First-principles data

According to DFT-r2SCAN, MgZnSi2O6 (Pbcn, #60) has a highest hole effective mass in any crystal direction of 14.77 mₑ, a splitting between the top two valence bands at the VBM of 0.02 eV, a smallest splitting between the lowest and next conduction bands near the conduction band minimum of 1.46 eV, a minimum VB1–VB2 splitting over states near the VBM of 0.00 eV, a splitting between the spin-up and spin-down conduction band minima of 0.00 eV and an energy separation between the VBM and the opposite-spin valence band edge of 0.00 eV. According to r²SCAN+rVV10, YCr2Ga (Fm-3m, #225) has a highest hole effective mass in any crystal direction of 0.78 mₑ, a splitting between the top two valence bands at the VBM of 0.00 eV, a smallest splitting between the lowest and next conduction bands near the conduction band minimum of 0.54 eV and a minimum VB1–VB2 splitting over states near the VBM of 0.00 eV. At the DFT-r2SCAN level, PbAl2O4 (Ama2, #40) shows a highest hole effective mass in any crystal direction of 11.96 mₑ, a splitting between the top two valence bands at the VBM of 0.20 eV, a smallest splitting between the lowest and next conduction bands near the conduction band minimum of 1.06 eV and a minimum VB1–VB2 splitting over states near the VBM of 0.07 eV. At the DFT-r2SCAN level, Hg3(BO3)2 (R-3c) shows a highest hole effective mass in any crystal direction of 8.08 mₑ, a splitting between the top two valence bands at the VBM of 0.12 eV, a smallest splitting between the lowest and next conduction bands near the conduction band minimum of 1.53 eV, a minimum VB1–VB2 splitting over states near the VBM of 0.00 eV, a splitting between the spin-up and spin-down conduction band minima of 0.00 eV and an energy separation between the VBM and the opposite-spin valence band edge of 0.00 eV. According to r²SCAN+rVV10, Pb4OSe3 (P4/nmm, #129) has a highest hole effective mass in any crystal direction of 6.87 mₑ, a splitting between the top two valence bands at the VBM of 0.13 eV, a smallest splitting between the lowest and next conduction bands near the conduction band minimum of 0.00 eV and a minimum VB1–VB2 splitting over states near the VBM of 0.00 eV. According to r²SCAN+rVV10, NaCuMnS2 (P3m1) has a highest hole effective mass in any crystal direction of 26.91 mₑ, a splitting between the top two valence bands at the VBM of 0.03 eV, a smallest splitting between the lowest and next conduction bands near the conduction band minimum of 0.02 eV and a minimum VB1–VB2 splitting over states near the VBM of 0.00 eV. According to DFT-r2SCAN, In2S3 (R3m) has a highest hole effective mass in any crystal direction of 7.81 mₑ, a valence-band DOS effective mass of 7.33 mₑ, a splitting between the top two valence bands at the VBM of 0.27 eV and a minimum VB1–VB2 splitting over states near the VBM of 0.00 eV. According to DFT-r2SCAN, Tl2ZnSe2S2 (C2, #5) has a highest hole effective mass in any crystal direction of 2.26 mₑ, a valence-band DOS effective mass of 0.57 mₑ, a splitting between the top two valence bands at the VBM of 0.27 eV and a minimum VB1–VB2 splitting over states near the VBM of 0.19 eV.